Simulation summary

Formula & Functional & Density of electronic states g(E) within roughly 0.2 eV on either side of the Fermi level [states/eV per atom] & Average Fermi velocity [10⁵ m/s] & Voigt–Reuss–Hill shear modulus [GPa] & Modulus of elasticity (Hill average) [GPa] & Elastic stiffness constant C$_{11}$ [GPa] & Elastic stiffness constant C$_{12}$ [GPa] \\
\hline
CsCl-type ScPt & r²SCAN & 0.550 & 7.708 & 44.78 & 122.4 & 195.8 & 130.5 \\